PET-OMAD-S (machine-learned potential) run on VMo4Si10 (No. 139) (remark: without LO-TO splitting) finished: ω_max(Γ) = 419 1/cm
SevenNet-0 (machine-learned potential) run on TiO2, sheet (remark: without LO-TO splitting) finished: ω_max(Γ) = 598 1/cm
r²SCAN run on CaCuP (P63/mmc), +3% uniaxial strain along [0001] (remark: without LO-TO splitting) finished: ω_max(Γ) = 301 1/cm
MACE-MPA-0 (machine-learned potential) run on Au2InSn2Sb (P-4m2) (remark: without LO-TO splitting) finished: ω_max(Γ) = 128 1/cm